PET-MAD-S 1.6 (machine-learned potential) run on Sn2Au2SrBa (space group Imm2, orthorhombic) (remark: doubtful: the cell and its end members may not have kept one structure) finished: ΔE_mix vs. P63/mmc BaAuSn and P63/mmc SrAuSn = 8.868 meV/atom